DFT results

When parallel-stacked CdCl2 on top of HfSe2 with AbC CaB stacking (site letters run upward, cations lowercase and anions uppercase, layers constrained to equal in-plane lattice constants) is calculated with optB86b-vdW (remark: not checked against measurements), the electrostatic potential jump from the vacuum below to the vacuum above is 76.9 mV.

We ran optB86b-vdW on ZrSSe (Se-Zr-S from the top) on ZrS2 halfway between AbC AbC and AbC BcA stacking (site letters run upward, cations lowercase and anions uppercase, layers constrained to equal in-plane lattice constants) (remark: not checked against measurements) and found that its electrostatic potential jump from the vacuum below to the vacuum above is -11.1 mV.

We ran HSE06-D3(BJ) on r²SCAN+rVV10 geometries on a bilayer of GaSe-type GaInSe2 (Se-Ga-In-Se from the bottom) on ZrSe2 midway between AbC AccA and AbC BaaB stacking (site letters run upward, cations lowercase and anions uppercase, layers constrained to equal in-plane lattice constants) (remark: not checked against measurements) and found that its electrostatic potential jump from the vacuum below to the vacuum above is -276.1 mV.

When a bilayer of H-MoSTe (S-Mo-Te from the bottom) in AbA AcA stacking (sites lettered from the bottom, anions in capitals) is calculated with rev-vdW-DF2 (remark: not checked against measurements; rough, as the gap is nearly or fully closed), the electrostatic potential jump from the vacuum below to the vacuum above is 2562.7 mV.

We ran HSE06-D3(BJ) on r²SCAN+rVV10 geometries on 6-layer AbACaCAbABcBAbABcB WS2 (stacking notation starts at the bottom, capitals mark anions) (remark: not checked against measurements) and found that its electrostatic potential jump from the vacuum below to the vacuum above is -49.6 mV and its 2D sheet polarization normal to the plane (positive toward the top) is -0.439 pC/m.

When MoS2 (6L, AbA-BcB-AbA-BcB-CaC-BcB) (stacking notation starts at the bottom, capitals mark anions) is calculated with HSE06-D3(BJ) on r²SCAN+rVV10 geometries (remark: not checked against measurements), the electrostatic potential jump from the vacuum below to the vacuum above is -51.8 mV and the 2D sheet polarization normal to the plane (positive toward the top) is -0.459 pC/m.

When AbC AcB-stacked SnSSe on SnS2, with SnSSe ordered S-Sn-Se from the bottom (site letters run upward, cations lowercase and anions uppercase, layers constrained to equal in-plane lattice constants) is calculated with optB86b-vdW (remark: not checked against measurements), the electrostatic potential jump from the vacuum below to the vacuum above is 355.5 mV, the rigid-layer shear (C) mode frequency is 19.2 cm⁻¹ and the interlayer breathing mode frequency in the rigid-layer approximation is 30.4 cm⁻¹.

When a bilayer of H-WSTe (S-W-Te from the bottom) in AbA AcA stacking (stacking notation starts at the bottom, capitals mark anions) is calculated with optB86b-vdW (remark: not checked against measurements; rough, as the gap is nearly or fully closed), the electrostatic potential jump from the vacuum below to the vacuum above is 2663.4 mV.